{"compound": "La3N2O3Sc", "space_group": "Cm", "method": "GGA-PBEsol", "remark": "doubtful: the cell and its end members may not have kept one structure", "E_mix (ref. La4N2O3 and Sc4N2O3, both C2/m) [meV atom⁻¹]": 59.11}